DFT results

[DD-RSH-CAM] AlSb (#216), phosphorus at the antimony position: only stable charge state = 0.00 e
[HSE06] rutile GeO2 (#136), hafnium at the germanium position: only stable charge state = 0.00 e
[DD-RSH-CAM] rhombohedral Sb2Te3 (R-3m), O on Te's site, on the 6c site with 3 Sb neighbours at a mean 3.00 Å (remark: a lower state may be missing; this method missed its lab check): only stable charge state = 0.00 e
[r²SCAN with HSE06 band edges] 3C-SiC (F-43m), Ge on Si's site: only stable charge state = 0.00 e